Calculated properties

With r2SCAN+rVV10, we obtain for a polar o-phase (Pca21) Hf0.5Zr0.5O2 (111) layer between two grounded Pt (111) contacts (6 cation planes thick, ordered alloy, fcc Pt strained to fit the film, abrupt single-domain model, polarization counted from cubic fluorite, with La in place of all the outermost cations and 1/2 O removed for each outermost cation at its top interface, polarized away from the top interface, at the interface that the polarization points away from) (remark: not checked against measurements; the film reconstructed here) a number of contacts per unit area between film O and electrode Pt atoms of 6.6 per nm², a d_min(O_film–Pt_electrode) of 2.02 Å, an average O(film)–Pt(electrode) bond length of 2.06 Å, a number of contacts per unit area between film La and electrode Pt atoms of 35.3 per nm², a d_min(La_film–Pt_electrode) of 3.04 Å and an average La(film)–Pt(electrode) bond length of 3.68 Å.